DFT results

lone Co ad-atom directly on GaAs(110), with no layer in between by r2SCAN+rVV10 -> nearest-neighbour distance to Ga at the saddle point for the most facile hop 2.36 Å, vertical distance above the clean surface's outermost atom at the saddle of the minimum-barrier hop -0.21 Å, Bader charge at the saddle point for the most favorable hop 0.27 e, unsigned Hirshfeld spin moment of the adatom in the transition state for the easiest hop 1.58 Bohr magnetons
lone Cu adatom on the Ga-alloyed Ta(110) surface, with Ga in 25% of top-layer sites by r2SCAN+rVV10 (remark: the added element's arrangement is assumed) -> nearest-neighbor Ga distance at the lowest-energy site 2.40 Å, Δz from the clean surface's topmost atom, at the most stable binding site 1.52 Å, Bader charge q in the most favorable site -0.47 e, size of the adatom's Hirshfeld spin moment at its lowest-energy binding site 0.00 Bohr magnetons
a single Cu adatom on Mo(110) with Ga in a quarter of its top layer by r2SCAN+rVV10 (remark: the added element's arrangement is assumed) -> nearest-neighbour distance to Ga at the saddle point for the most facile hop 2.36 Å, vertical distance above the clean surface's outermost atom at the saddle of the minimum-barrier hop 1.72 Å, Bader charge at the saddle point for the most favorable hop -0.18 e, unsigned Hirshfeld spin moment of the adatom in the transition state for the easiest hop 0.00 Bohr magnetons